Ca2Cu3Mg [P63/mmc, hexagonal]
functional: DFT-r2SCAN
calculated E_gap: 0.00 eV

NaNi2(SeO4)2(OH)·H2O [Cm, monoclinic]
functional: r2SCAN+U shifted to the HSE06 gap
photon energy hν at the 1 per micron onset of direct absorption: 5.35 eV
calculated excess of the optical onset over the energy gap: 0.66 eV
photon energy hν at the 10 per micron onset of direct absorption: 6.15 eV
direct absorption coefficient at 589 nm: 0.00 per μm
ideal solar cell efficiency for a 0.5 μm thick absorber with direct absorption only: 0.0 %

Cu3EuPd2 [P6/mmm, hexagonal]
functional: DFT-r2SCAN
imaginary part of the interband dielectric function at 3 eV: 11
imaginary part of the interband dielectric function at 5 eV: 4.8

AsBa2Sb2 [Immm, orthorhombic]
functional: r2SCAN+rVV10
As 4s orbital occupancy per atom: 1.9
EF-referenced center of mass of the occupied As 4s partial DOS: -10.27 eV
As 4p orbital occupancy per atom: 3.8
EF-referenced center of mass of the occupied As 4p partial DOS: -2.33 eV

IrLaZr [P4/nmm, tetragonal]
functional: DFT-r2SCAN
unsigned quadrupole coupling constant (QCC) of Zr: 26.0 MHz
highest ν_NQR(Zr): 7.79 MHz

O4PdTi [I41md, tetragonal]
functional: DFT-HSE06
calculated smallest direct gap: 2.18 eV
calculated electronic band gap Eg with SOC included: 2.16 eV

Al2NOTi4 [P-3m1, trigonal]
functional: DFT-r2SCAN
Ti 3d orbital occupancy per atom: 2.8
EF-referenced center of mass of the occupied Ti 3d partial DOS: -2.16 eV
Al 3p orbital occupancy per atom: 2.3
EF-referenced center of mass of the occupied Al 3p partial DOS: -3.02 eV
O 2p orbital occupancy per atom: 4.9
EF-referenced center of mass of the occupied O 2p partial DOS: -7.34 eV

Ge2HLa2Sc2 [I4/mmm, tetragonal]
functional: DFT-r2SCAN
La magnetic moment: 0.21 Bohr magnetons
Sc magnetic moment: 0.30 Bohr magnetons
Ge magnetic moment: -0.06 Bohr magnetons

BaPd3 [R-3m, rhombohedral]
functional: DFT-r2SCAN
T_Curie: 34 K
mean-field critical temperature: 42 K
Curie–Weiss temperature: 42 K
magnon bandwidth: 334 meV

Se4Sr3Y [Cmmm, orthorhombic]
functional: r2SCAN+rVV10
Y 4d orbital occupancy per atom: 2.0
Se 4p orbital occupancy per atom: 5.2
EF-referenced center of mass of the occupied Se 4p partial DOS: -4.37 eV

CeLi2Sc2Se6 [C2/m, monoclinic]
functional: r2SCAN shifted to the HSE06 gap
long-wavelength index of refraction: 2.65
electronic part of the relative permittivity (εel): 7.00
real part of the complex refractive index at 589 nm: 3.10
static electronic birefringence: 0.271
optical birefringence at 589 nm: 0.514
photon energy hν at the 1 per micron onset of direct absorption: 2.17 eV

I2PdS6 [P-1, triclinic]
functional: r2SCAN+rVV10
formation enthalpy: -0.07 eV per atom

ZB AsGa
functional: DFT-r2SCAN
mean Bader effective charge QB of Ga: 0.76 e
mean Bader effective charge QB of As: -0.76 e

Cu2MgSnSe4 [Pmn21]
functional: DFT-r2SCAN
a-axis hole effective mass: 0.42 m_0
hole effective mass along the c axis: 1.9 m_0
effective hole mass parallel to b: 2.5 m_0

HfLa2N2Te2 [I4/mmm, tetragonal]
functional: DFT-HSE06
calculated smallest direct gap: 1.24 eV
calculated electronic band gap Eg with SOC included: 1.02 eV
calculated minimum vertical band gap in the presence of SOC: 1.02 eV

Sr2Ga3Sn [Fmmm], 119Sn Mössbauer spectrum
functional: DFT-r2SCAN
Sn Mössbauer shift δ (w.r.t. CaSnO3 or SnO2): 1.78 mm/s
quadrupole splitting (QS) at the Sn site: 0.65 mm/s
EFG Vzz (Sn): -7.78 ×10²¹ V/m²
Sn-site field-gradient asymmetry parameter: 0.10